{"compound": "Mg₆SiSnGe", "space_group": "No. 44", "system": "(010)-plane biaxial strain: +0.8%", "method": "HSEsol", "remark": "doubtful: the step to a band edge, which was taken from another method's bands, may not hold here", "computed bandgap [eV]": 0.43}
{"compound": "B-Ta₂O₅", "space_group": "No. 15", "method": "HSE06@PBE", "computed bandgap [eV]": 5.01, "experiment": "Ta2O5 (phase not stated): band gap = 3.9 eV"}